vdW-DF gives a (11-20) slab of Al2 N1 P1 (R3m, No. 160) (film thickness 7.0 Å) an electron affinity of 3.84 eV. PBE+D3(BJ) gives iodine at the selenium position in Pt2 S2 Se1 Te1 (Pm, No. 6) (substituted fraction x = 1/4) a substitution energy of 0.72 eV. Experimentally, undoped AgI (zincblende, F-43m) has a band gap of 2.8 eV. PBE predicts that cobalt at the silver position in zinc-blende silver(I) iodide (substituted fraction x = 1/16) (remark: doubtful: the moment doesn't fit the electron count, so bands are partly filled on this k-mesh) has a theoretical widest gap near the Fermi level of 0.785 eV and a theoretical gap between filled and empty levels of 0.000 eV. vdW-DF-cx gives a neutral P vacancy (site 6 of 6) in GaAlP2 (P3m1) (36-atom cell) (remark: doubtful) a net spin moment of the cell of 0.250 μB and a largest spin moment on one atom of 0.050 μB. PBEsol gives Br3 I1 Na4 O12 (R3, No. 146) a hole mass (harmonic mean over directions) of 4.221 m_e and an energy of mixing from NaO3Br and NaO3I in the P213 structure of 4.154 meV/atom. PET-OMat-S (machine-learned potential) gives the (110) surface of Heusler MnNi2Sb (Fm-3m) (6.3 Å film) a surface energy of 0.97 J/m2. Measurements on bulk Nb (Im-3m) find a band gap of 0 eV (a metal, no gap). PBE gives a (001) slab of niobium metal (film thickness 11.6 Å) a theoretical band gap of 0.00 eV. PBE predicts that a (11-20) slab of Ni1 Si4 Ti1 (R-3m, No. 166) (film thickness 5.5 Å) has a work function of 4.44 eV. PBE predicts that Ge8 Li3 N12 Na1 (Cm, No. 8) has a formation energy of -0.27 eV/atom. MACE-MPA-0 (machine-learned potential) predicts that Sc4In2AlGaN8 (Fmm2) has a volume of 11.3 Å³/atom. PBE gives AlGa3P3As (Amm2) an energy of mixing from Ga4P3As and Al4P3As in the Amm2 structure of -2.769 meV/atom. PET-OMat-S (machine-learned potential) predicts that As5 Ga4 In1 (R3m, No. 160) has an elastic constant C44 of 29.65 GPa. optB88-vdW gives lithium selenogallate (R3m, No. 160) (remark: doubtful: it includes the strain energy of another functional's geometry) a formation energy of -0.88 eV/atom. PBEsol predicts that Al2 In1 N2 P1 (P3m1, No. 156) has a density of states within about 0.4 eV of the Fermi level of 0.081 states/eV per atom. When undoped AlSb (sphalerite, F-43m) is measured, the band gap is 1.58 eV (300 K, indirect). LAK predicts that a neutral vacancy on the antimony sublattice in aluminum antimonide (cell size N_atoms = 32) has a theoretical widest gap near the Fermi level of 0.569 eV and a theoretical gap between filled and empty levels of 0.000 eV. AM05 predicts that a (11-20) slab of Al5 As3 P2 (R3m, No. 160) (film thickness 6.0 Å) (remark: doubtful: it includes the strain energy of another functional's geometry) has a surface energy of 0.88 J/m2.